When oxygen interstitial at the coincident-site interface joining CoAl(110) to the Si-terminated 3C-SiC(111) face (0.90 nm² of interface per solute atom, surface cell ratio 8:11, relative rotation 12.4°, residual SiC strain 3.1% / -3.3%) is calculated with RPBE (remark: not checked against measurements; an idealized interface, with no sites tried inside the SiC; the host has moments that may be an artifact; the interface was relaxed in a higher electronic state), the interstitial segregation energy from bulk CoAl at the lowest-energy segregation site (negative if exothermic) is -3.44 eV.